DFT results

SOGGA run on trigonal V2Ti2SSe7 (space group P3m1, trigonal) (remark: doubtful: it includes the strain energy of another functional's geometry) finished: heat of formation = -0.86 eV atom⁻¹
DFT (r2SCAN) run on monoclinic Ca3La6BC2Sn3 (space group C2/m, monoclinic) finished: heat of formation = -0.54 eV atom⁻¹
hybrid DFT (HSE06) run on tetragonal Cu6PtNi (space group P4/mmm, tetragonal) (remark: doubtful: it includes the strain energy of another functional's geometry) finished: heat of formation = -0.06 eV atom⁻¹
MS-PBEl run on cubic IrBa2C6 (space group Fm-3m, cubic) finished: heat of formation = 1.60 eV atom⁻¹
DFT-LDA run on tetragonal CoZnTe2 (space group P-4m2, tetragonal) (remark: doubtful: it relaxed to a cell whose proportions differ from the given one's by over 8%) finished: heat of formation = -0.02 eV atom⁻¹
PET-MAD-S 1.6+D3(BJ) (machine-learned potential) run on triclinic C16H22Br6F2N2Sn (space group P-1, triclinic) finished: heat of formation = -0.35 eV atom⁻¹
DFT (r2SCAN) run on orthorhombic RuTi3 (space group Immm, orthorhombic) finished: heat of formation = -0.44 eV atom⁻¹
hybrid DFT (HSE06) run on monoclinic Pb4AgAuNi2 (space group P2/m, monoclinic) finished: heat of formation = 0.05 eV atom⁻¹
DFT (PBEsol) run on tetragonal W3GeSi5 (space group I4mm, tetragonal) finished: heat of formation = -0.37 eV atom⁻¹
SCAN run on trigonal ordered Sn0.3125Ge0.625Si0.0625 (space group P3m1, trigonal) (remark: doubtful: it includes the strain energy of another functional's geometry) finished: heat of formation = 0.10 eV atom⁻¹
DFT (PBEsol) run on tetragonal InNaSe2 (space group I-42d, tetragonal) finished: heat of formation = -0.77 eV atom⁻¹
PET-OMAD-S (machine-learned potential) run on trigonal VTaHfN3 (space group P3m1, trigonal) finished: heat of formation = -1.38 eV atom⁻¹
DFT (PBEsol) run on orthorhombic Ga6Fe6Mn (space group Immm, orthorhombic) finished: heat of formation = -0.17 eV atom⁻¹
DFT (PBEsol) run on Pb2ScBiO6 (space group Fm-3m) finished: heat of formation = -1.65 eV atom⁻¹
BLYP run on tetragonal Al6PtCo3Ru2 (space group P4/mmm, tetragonal) (remark: doubtful: it includes the strain energy of another functional's geometry) finished: heat of formation = -0.66 eV atom⁻¹
RPA@r2SCAN run on tetragonal Al2Ru (space group I4/mmm, tetragonal) finished: heat of formation = -0.70 eV atom⁻¹
DFT (r2SCAN) run on NbRuN (space group P4/nmm) finished: heat of formation = -0.69 eV atom⁻¹
DFT-LDA run on tetragonal Ti4P5 (space group I4/m, tetragonal) (remark: doubtful: it includes the strain energy of another functional's geometry) finished: heat of formation = -0.97 eV atom⁻¹
MACE-MPA-0 (machine-learned potential) run on triclinic Zn3Mg2Se2O3 (space group P1, triclinic) finished: heat of formation = -1.50 eV atom⁻¹
PET-OMat-S (machine-learned potential) run on monoclinic GaAl2In3N5P (space group Cm, monoclinic) finished: heat of formation = -0.29 eV atom⁻¹
DFT-LDA run on Ti4N5 (space group I4/m) (remark: doubtful: it includes the strain energy of another functional's geometry) finished: heat of formation = -1.88 eV atom⁻¹
r2SCAN-L run on tetragonal Cu2ScO4 (space group I4_1/a, tetragonal) (remark: doubtful: it includes the strain energy of another functional's geometry) finished: heat of formation = -1.79 eV atom⁻¹
PET-OMat-S (machine-learned potential) run on Sc2OsCu (space group P4/mmm) finished: heat of formation = -0.41 eV atom⁻¹
hybrid DFT (HSE06) run on cubic GaAu2Mn (space group Fm-3m, cubic) (remark: doubtful: it includes the strain energy of another functional's geometry) finished: heat of formation = -0.28 eV atom⁻¹
hybrid DFT (HSE06) run on trigonal Sn3MoSe8 (space group P3m1, trigonal) (remark: doubtful: it includes the strain energy of another functional's geometry) finished: heat of formation = -0.30 eV atom⁻¹
mBEEF run on orthorhombic Zn2AgMgTe4 (space group Ama2, orthorhombic) (remark: doubtful: it includes the strain energy of another functional's geometry) finished: heat of formation = -0.49 eV atom⁻¹
rVV10 run on monoclinic Sn3V2Te10 (space group C2/m, monoclinic) finished: heat of formation = -0.14 eV atom⁻¹
DFT (PBEsol) run on tetragonal SnAu2MgSe4 (space group I-4, tetragonal) finished: heat of formation = -0.34 eV atom⁻¹
vdW-DF2 run on MnFeCo3Ni3 (space group Cccm) finished: heat of formation = -0.02 eV atom⁻¹
hybrid DFT (HSE06) run on hexagonal RuTiSi (space group P-62m, hexagonal) (remark: doubtful: it includes the strain energy of another functional's geometry) finished: heat of formation = -0.99 eV atom⁻¹
hybrid DFT (HSE06) run on La2Si2O7 (space group C2/m) (remark: doubtful: it includes the strain energy of another functional's geometry) finished: heat of formation = -3.36 eV atom⁻¹
optB88-vdW run on monoclinic Ti2SiMoC4 (space group C2/m, monoclinic) (remark: doubtful: it includes the strain energy of another functional's geometry) finished: heat of formation = -0.28 eV atom⁻¹